crystal	symmetry	case	theory	remark	result
Y6S3Te2Se4	P1	-	r²SCAN+D3(BJ)	-	average nearest-neighbor distance around Te (CN = 3) 3.033 Å
TiIrPdCu intermetallic	F-43m	Co on the Ir site (CoIr), sublattice concentration 1/8	DFT-r2SCAN	-	N(E) within ~0.4 eV of EF 0.383 states/eV per atom; near-EF spin polarization -0.70 %; net spin magnetic moment per cell 0.551 μB; largest on-site spin moment 1.568 μB
Co2PdSi2	P4/mbm	(100) surface, 6.6 Å film	r²SCAN+rVV10	-	N(E) within ~0.2 eV of EF 0.525 states/eV per atom; near-EF spin polarization -0.69 %; largest on-site spin moment 1.529 μB
Bi4ScSbTe9	Cm	2D sheet, layer number N = 1	HSE06+D3(BJ)	doubtful	CBM depth below vacuum 4.24 eV
Li3MgW2Pd18 intermetallic	I4mm	-	DFT-r2SCAN	-	volume 14.7 Å3/atom
FePd5 intermetallic	Cmmm	-	PET-OMat-S (machine-learned potential)	-	lowest optical phonon frequency at Γ (imaginary shown as negative) 117.3 1/cm
Ti5NiSb3	P63/mcm	Mg substituting for Ti (8-fold site), 1 in 20	DFT-r2SCAN	-	N(E) within ~0.4 eV of EF 0.697 states/eV per atom
Ni3Al intermetallic	Pmmn	(001) face, d_slab = 8.6 Å	DFT (LDA)	-	electron work function 4.94 eV
Ti8NbWN10 (titanium niobium tungsten nitride)	Cmmm	-	PET-OMAD-S (machine-learned potential)	-	bulk modulus B0 290 GPa
Mg8AuAl2	Immm	(001) surface, 14.3 Å film	rev-vdW-DF2	-	calculated band-gap energy 0.00 eV
Sr2CuO3 (strontium copper oxide)	Immm	H on the O site (HO) (next to 2 Cu), doped with 6.67% hydrogen	DFT-r2SCAN	-	N(E) within ~0.4 eV of EF 0.153 states/eV per atom
Y4IrSi7 (yttrium iridium silicide)	P-6m2	middle impurity pair	OFR2	doubtful: it includes the strain energy of another functional's geometry	pair interaction energy (negative = attractive) 0.862 eV
TiRu2Ni3Al4	P4mm	(110) surface, 6.3 Å film	DFT-PBEsol	-	E_surf 2.08 J/m2
Ta3GaC (tantalum gallium carbide)	Cmcm	Hf on the Ta site (HfTa) (15-fold site), sublattice concentration 1/18	DFT-r2SCAN	-	cell length a 3.246 Å; lattice constant b 10.82 Å; lattice parameter c 8.368 Å; average nearest-neighbor distance at the 2-coordinate dopant site 2.252 Å; relative change in mean atomic volume 0.749 %
TaMoS3Se	Cm	-	r²SCAN+D3(BJ)	-	cell length a 12.38 Å; lattice constant b 3.291 Å; lattice parameter c 5.697 Å
Ti6PtSn intermetallic	Pm-3	-	DFT-r2SCAN	-	N(E) within ~0.4 eV of EF 1.060 states/eV per atom